- Y₂MnIr₂ in Immm, elements: metals: DFT-r2SCAN energy of the cheapest swap of two unlike atoms 1.34 eV
- tungsten ditelluride (WTe₂) in R3m, elements: metals: r2SCAN+rVV10 energy of the cheapest swap of two unlike atoms 6.24 eV
- copper(I) perrhenate (CuReO₄) in Pnma: DFT-r2SCAN energy of the cheapest swap of two unlike atoms 5.60 eV
- Co2VIn in Fm-3m, elements: metals: DFT-r2SCAN energy of the cheapest swap of two unlike atoms 0.36 eV
- Hf₅Si₃ in P6₃/mcm, elements: metals: DFT-r2SCAN (remark: another defect is cheaper) energy of the cheapest swap of two unlike atoms 4.82 eV
- BaHfS3 in Pnma, elements: metals: r2SCAN+rVV10 energy of the cheapest swap of two unlike atoms 4.32 eV
- Sc₅Si₃ in P6₃/mcm, elements: metals: DFT-r2SCAN (remark: another defect is cheaper) energy of the cheapest swap of two unlike atoms 4.72 eV
- L12 FePd₃, elements: metals: DFT-r2SCAN energy of the cheapest swap of two unlike atoms 0.27 eV
- YTcSi₂ in Cmcm, elements: metals: DFT-r2SCAN energy of the cheapest swap of two unlike atoms 1.20 eV
- half-Heusler ZrPdSn, elements: metals: DFT-r2SCAN (remark: another defect is cheaper) energy of the cheapest swap of two unlike atoms 4.70 eV
- HfBe2C2 in P-3m1, elements: metals: DFT-r2SCAN energy of the cheapest swap of two unlike atoms 5.64 eV
- BaIrSi in P4/nmm, elements: metals: DFT-r2SCAN (remark: another defect is cheaper) energy of the cheapest swap of two unlike atoms 4.46 eV
- HfMn2Al5 in I4/mmm, elements: metals: DFT-r2SCAN energy of the cheapest swap of two unlike atoms 1.14 eV
- ScCuSn in F-43m, elements: metals: DFT-r2SCAN energy of the cheapest swap of two unlike atoms 3.42 eV
- Cu₃MoAsSe₃ in Pma2, elements: metals: DFT-r2SCAN (remark: another defect is cheaper) energy of the cheapest swap of two unlike atoms 2.50 eV
- half-Heusler MnCoSb in F-43m, elements: metals: DFT-r2SCAN energy of the cheapest swap of two unlike atoms 0.76 eV